Calculated properties

C6H21GaN3P (space group Cc, no. 9) by optPBE-vdW (remark: doubtful) => direction-averaged hole mass mh (harmonic mean) 6.440 m_e
Mn2FeCoC4 (space group I-4, no. 82), uniaxially strained by -1.2% along [001] by HSE06 (remark: doubtful) => atomic volume 10 Å^3/atom